According to optB88-vdW//rev-vdW-DF2, surface decomposition of SiBr3I* to SiBr2I* + Br* on the Si termination of TaSi2(10-12) (remark: not checked against measurements) has a reaction energy for separately adsorbed reactants and products of -1.45 eV.

At the r²SCAN+rVV10//rev-vdW-DF2 level, NH2NH* → NH2* + NH* on Ir(111) (remark: not checked against measurements) shows a reaction energy for separately adsorbed reactants and products of -1.12 eV.

According to rev-vdW-DF2, C2H5* → C2H4* + H* on Mo(110) (remark: not checked against measurements) has a reaction energy for separately adsorbed reactants and products of -0.55 eV.

According to optB88-vdW//rev-vdW-DF2, the elementary step *PH → *H + *P on the Al-terminated (100) surface of RuAl (remark: not checked against measurements) has a reaction energy for separately adsorbed reactants and products of -0.78 eV.

According to rev-vdW-DF2, the MoSi2(10-11) surface reaction SiFI2* → SiFI* + I* (hexagonal crystal structure, Si-terminated slab) (remark: not checked against measurements; an adsorbate has partly split; the surface itself rearranges) has a reaction energy for separately adsorbed reactants and products of -0.79 eV.

At the optB88-vdW//rev-vdW-DF2 level, Rh(C2H5)Cl2* → RhCl2* + C2H5* on Al/Rh-terminated RhAl(110) (remark: this method puts whole depositions too far uphill) shows a reaction energy for separately adsorbed reactants and products of -0.07 eV.

At the RPBE//rev-vdW-DF2 level, the reaction Ti(C6H6)2* → Ti(C6H6)* + C6H6* on Si-terminated C54-TiSi2(111) precovered with 17.6 Si per nm² (cell cross-section 1.82 nm^2) (remark: this method puts whole depositions too far uphill; the surface itself rearranges; the layer rearranges into a lower form than its reference; an adsorbed state may be short-lived; the layer is metastable) shows a reaction energy for separately adsorbed reactants and products of -1.27 eV.

At the r²SCAN+rVV10 level, the reaction O-H* + HfCp(NMe2)3 → O-Hf(C5H5)(NMe2)2* + HNMe2 (HfCp(NMe2)3 = (cyclopentadienyl)tris(dimethylamido)hafnium) on amorphous WO3 slab with a surface OH density of 4.1 per nm², modeling the native oxide on tungsten (simulation cell cross-section 1.46 nm²) (remark: not checked against measurements; one patch of a glass that a learned potential made) shows a ΔE_r for forming the adsorbed products from the non-interacting reactants of -2.43 eV, a ΔE_rxn (separated reactants → separated products) of -1.51 eV and a by-product desorption energy of 0.92 eV.

At the RPBE//rev-vdW-DF2 level, the formation of Hacac* and Cu(acac)* from Cu(acac)2* and H* on Cu(111) (Hacac: acetylacetone (enol), acac: acetylacetonate) (remark: this method puts whole depositions too far uphill) shows a reaction energy for separately adsorbed reactants and products of -0.96 eV.

According to r²SCAN+rVV10//rev-vdW-DF2, the reaction Ru(C2H5)(Cp)* → Ru(C2H5)* + (Cp)* on Ru(0001) (remark: this method puts whole depositions too far uphill) has a reaction energy for separately adsorbed reactants and products of -0.70 eV.

At the r²SCAN+rVV10 level, the reaction AlCl2* → AlCl* + Cl* (decomposition of an adsorbed fragment; the group's Cl moves to a surface Si atom that is two bonds from its site, and its Al atom bonds to a surface Si atom that is three or more bonds from its site) at the two atoms of one dimer (Si-AlCl2 and Si-Cl) on Si(001)-(2×1) with no spectator adsorbates around the reaction site (periodic surface cell, 2.36 nm²) (remark: not checked against measurements; the initial surface has a lower form; the surface rearranged as it relaxed) shows a reaction energy (negative = exothermic) of -0.02 eV and a ΔE_r to the product at the lowest-energy site found of -0.76 eV.

At the optB88-vdW//r²SCAN+rVV10 level, the reaction O-H* + HfCp2Cl2 → O-Hf(C5H5)Cl2* + CpH (HfCp2Cl2 = dichlorobis(cyclopentadienyl)hafnium) at a full inhibitor layer of acetylacetone (enol) (bound by Hacac + OH* → C5H7O2* + H2O; 3.3 per nm²), less one molecule per cell, on OH-terminated amorphous HfO2 (6.7 OH nm⁻²) (simulation cell cross-section 1.19 nm²) (remark: not checked against measurements; one patch of a glass that a learned potential made) shows a ΔE_r for forming the adsorbed products from the non-interacting reactants of 0.27 eV and a ΔE_rxn (separated reactants → separated products) of 0.07 eV.